DFT results

Li2Sc2Au2InAl (P-4m2)
functional: r2SCAN meta-GGA
Vzz at the Au nucleus: -7.20 ×10²¹ V/m²
asymmetry parameter η of the Au EFG tensor: 0.96

BaIr2Ga2 intermetallic (Fddd)
functional: r2SCAN meta-GGA
Vzz at the Ir nucleus: 31.1 ×10²¹ V/m²
asymmetry parameter η of the Ir EFG tensor: 0.06